Calculated properties

Crystal, System, Method, Remark, "O 1s binding energy (referenced to the vacuum level of the adsorbate-free surface, calibrated to one measured line) [eV]", O 1s core-level shift with respect to the substrate line [eV]
fluorinated monoclinic HfO2(001) surface with 7.6 bridging F atoms per nm², "surface O atom (bonded to 2 Hf, and to Mo of the adsorbate; 0.1 Å above the adsorbate-free surface's top heavy atom) beside reacted MoF6 (split into F5Mo (on Hf and O) and F (on Hf)), coverage 0.95 × 10¹⁴ cm⁻²", PBEsol ΔSCF on r²SCAN+rVV10 geometries, "its lab check passed, but had no case like this; one of several forms of this termination; the surface is metastable, as it has a lower form; other products may be lower", 537.90, 1.38
α-cristobalite SiO2(101) surface with 4.9 single silanol groups per nm², "surface O atom (bonded to Si, and to Ga of the adsorbate; 0.4 Å below the adsorbate-free surface's top heavy atom) beside the adsorbed product of the step O-GaEt2* + NH3 → O-GaEt(NH2)* + C2H6 (earlier: GaEt3 binds at O-H and loses Et as C2H6), coverage 0.61 × 10¹⁴ cm⁻²", PBEsol ΔSCF on r²SCAN+rVV10 geometries, "its lab check passed, but had no case like this; the product may have lower forms", 536.91, -1.04